Compound & Space group & Theory & Result \\
\hline
B$_{3}$Ba$_{3}$CaF$_{3}$Mg$_{2}$O$_{9}$ & R3, no. 146 & SevenNet-0 (machine-learned potential) & shear modulus (Hill average) 24.00 GPa; Young's modulus (Hill average) 64.93 GPa; elastic constant C11 104.4 GPa; elastic constant C12 68.77 GPa; elastic constant C13 47.31 GPa; elastic constant C33 126.6 GPa \\
O$_{3}$TiY & Pm$\bar{3}$m, no. 221 & PET-OMat-S (machine-learned potential) & shear modulus (Hill average) 45.13 GPa; Young's modulus (Hill average) 124.9 GPa; elastic constant C11 332.3 GPa; elastic constant C12 102.6 GPa; elastic constant C44 21.27 GPa \\
AsSbSeTe$_{2}$ & R3m, no. 160 & PET-MAD-S 1.6+D3(BJ) (machine-learned potential) & shear modulus (Hill average) 16.94 GPa; Young's modulus (Hill average) 42.86 GPa; elastic constant C11 70.27 GPa; elastic constant C12 21.21 GPa; elastic constant C13 19.19 GPa; elastic constant C33 33.16 GPa \\
ordered HgSe$_{0.2}$Te$_{0.8}$ & I4/mmm, no. 139 & PET-OMAD-S (machine-learned potential) & shear modulus (Hill average) 16.52 GPa; Young's modulus (Hill average) 44.88 GPa; elastic constant C11 78.42 GPa; elastic constant C12 57.86 GPa; elastic constant C13 27.92 GPa; elastic constant C33 92.31 GPa \\
Al$_{3}$AsP$_{2}$ & P3m1, no. 156 & DFT-LDA & shear modulus (Hill average) 45.13 GPa; Young's modulus (Hill average) 115.1 GPa; elastic constant C11 154.2 GPa; elastic constant C12 55.39 GPa; elastic constant C13 45.79 GPa \\
Al$_{2}$GaP$_{3}$ & P3m1, no. 156 & PET-OMat-S (machine-learned potential) & shear modulus (Hill average) 48.32 GPa; Young's modulus (Hill average) 120.6 GPa; elastic constant C11 153.0 GPa; elastic constant C12 47.85 GPa; elastic constant C13 38.61 GPa; elastic constant C33 161.6 GPa \\
W2SeTe3 & P3m1 & rVV10 & shear modulus (Hill average) 30.11 GPa; Young's modulus (Hill average) 73.35 GPa; elastic constant C11 133.9 GPa; elastic constant C12 27.62 GPa; elastic constant C13 14.22 GPa \\
In$_{3}$O$_{6}$Sc & R3, no. 146 & MACE-MPA-0+D3(BJ) (machine-learned potential) & shear modulus (Hill average) 66.20 GPa; Young's modulus (Hill average) 174.9 GPa; elastic constant C11 274.3 GPa; elastic constant C12 141.7 GPa; elastic constant C13 110.0 GPa; elastic constant C33 214.8 GPa \\